aqueous [Hf(CH4N2O)(OH)4(H2O)], octahedral, singlet, ligand bound by 1 carbonyl O; ligand, in any protonation state: urea / ωB97M-V/SMD//B3LYP-D4 with no outer waters / Wiberg bond order from Hf to the ligand's carbonyl O 0.36 / lowest Wiberg bond order from Hf to hydroxide 0.74 / highest Wiberg bond order from Hf to hydroxide 0.79 / Wiberg bond order from Hf to water 0.29